| formula | symmetry | system | lab value | theory | energy of formation [eV/atom] |
|---|---|---|---|---|---|
| PdNiGe2 | Pmn21 | periodic 2/2 multilayer | - | MACE-MPA-0 (machine-learned potential) | -0.4 |
| Ge4S3Se4Te | P3m1 | - | - | rev-vdW-DF2 | -0.2 |
| Sn2SSe3 | P3m1 | - | - | PBE+D3(BJ) | -0.4 |
| Na2SiO3 | Cmc21 | - | formation enthalpy -1518.8 kJ/mol, or -2.6236 eV/atom (298 K) | DFT (LDA) | -2.7 |
| Au2AgNaO2 | Cmme | periodic 2/2 multilayer | - | AM05 | -0.3 |
| PbCdCs2Br3Cl3 | R3m | periodic 1/1 multilayer | - | PET-OMAD-S (machine-learned potential) | -1.5 |
| SnZn2Ru4Ge | P4/mmm | periodic 1/1 multilayer | - | BLYP | 0.1 |
| RuPtNi2Si4 | Pm | - | - | revPBE | -0.5 |